Calculated properties

Crystal & Symmetry & Case & Functional & Result & measured \\
\hline
FeCr$_{2}$Te$_{4}$ & Fd-3m, cubic & - & GGA-PBEsol & cell volume per atom 24 Å³/atom & - \\
GaAlAsSb & Pmm2 & - & GGA-PBEsol & cell volume per atom 26 Å³/atom & - \\
BaH$_{2}$ & Fm-3m, cubic & - & LDA & mean electronic dielectric constant ε$_{∞}$ 4.036 & - \\
LaYLu$_{2}$O$_{6}$ & Pm, monoclinic & -1% uniaxial strain along [100] & revPBE & m$_{e}$* 0.64 m_e & - \\
LaMg$_{2}$Al$_{3}$ & P6/mmm, hexagonal & - & GGA-PBE & computed bandgap 0.0 eV & - \\
AuCuBr$_{2}$ & P-4m2, tetragonal & - & HSE03 & computed direct gap E$_{g}$,dir 1.203 eV & - \\
WMoN2 & P63/mmc & +0.8% biaxial strain in the (0001) plane & GGA-PBEsol & D(E) averaged from about 0.2 eV below to about 0.2 eV above E$_{F}$ 0.352 states/eV per atom; strain-induced change in total energy 3.012 meV per atom; avg. in-plane stress (+ = tension) 5.935 GPa & - \\
YLuF$_{6}$ & P2/m, monoclinic & - & GGA-PBEsol & heat of formation -4.1 eV per atom & - \\
Sn & P63/mmc & - & GFN1-xTB (tight binding) & B$_{0}$ 58 GPa & Sn (I41/amd): bulk modulus 52.9 GPa \\
ordered ZnS$_{0.5}$Se$_{0.5}$ & P-4m2, tetragonal & +1% biaxial strain in the (001) plane & LAK & cell volume per atom 22 Å³/atom & - \\
BaCuB$_{2}$O$_{5}$ & C2, monoclinic & +3% biaxial strain in the (001) plane & GGA-PBE & largest on-site spin moment 0.593 μ_B; strain-induced change in total energy 8.211 meV per atom; avg. in-plane stress (+ = tension) 3.423 GPa & - \\
ordered CdS$_{0.25}$Se$_{0.5}$Te$_{0.25}$ & P3m1, trigonal & -1% biaxial strain in the (0001) plane & Stillinger-Weber (force field) & cell volume per atom 28 Å³/atom & - \\